formula & symmetry & theory & remark & result \\
\hline
orthorhombic YPtGe$_2$ & Immm & HSE06 + spin-orbit coupling & - & intrinsic a-axis thermopower at 300 K 7 μV K⁻¹; intrinsic a-axis thermopower at 600 K 14 μV K⁻¹; intrinsic a-axis thermopower at 900 K 19 μV K⁻¹; intrinsic S$_{bb}$(300 K) 9 μV K⁻¹; intrinsic S$_{bb}$(600 K) 13 μV K⁻¹; intrinsic S$_{bb}$(900 K) 13 μV K⁻¹ \\
rhombohedral CdAl$_4$As$_4$S & R3m & r2SCAN + spin-orbit coupling & - & thermoelectric power of the undoped crystal at 900 K -556 μV K⁻¹ \\
tetragonal AgCuZnSiTe$_4$ & I$\bar{4}$ & r2SCAN + spin-orbit coupling & The undoped crystal's own electrons and holes change the coefficient by 10 μV/K or more up to 10¹⁹ per cm³ at 600 K and up to 10¹⁹ at 900 K, and the second set's often at heavier doping and lower temperature too. Those values, of which some even have their sign reversed, hang on the gap, and on giving electrons and holes the same relaxation time. r2SCAN usually makes a gap too narrow. HSE06 gives these bands a gap of 0.79 eV & thermoelectric power of the undoped crystal at 300 K -264 μV K⁻¹; thermoelectric power of the undoped crystal at 600 K -165 μV K⁻¹; thermoelectric power of the undoped crystal at 900 K -113 μV K⁻¹ \\
orthorhombic Rb$_2$S$_3$ & Cmc2$_1$ & r2SCAN + spin-orbit coupling & - & thermoelectric power of the undoped crystal at 900 K -860 μV K⁻¹ \\